DFT results

At the DFT (PBEsol) level, orthorhombic BGaAlP3 (Imm2) shows a hole mass (harmonic mean over directions) of 0.279 m_e.

According to r2SCAN meta-GGA, tetragonal Ag2PdBr4 (P4/mmm) (constrained to the K2PdBr4 lattice) has a hole mass (harmonic mean over directions) of 1.987 m_e.

At the PBE+D3 level, monoclinic La2LuAlO6 (C2/m) (-0.8% axial strain in the [001] direction) shows a hole mass (harmonic mean over directions) of 1.429 m_e, an energy relative to the unstrained cell of 0.659 meV/atom and a uniaxial stress, positive in tension of -2.050 GPa.

At the WC level, orthorhombic ZrSnO4 (Cmmm) shows a hole mass (harmonic mean over directions) of 1.708 m_e.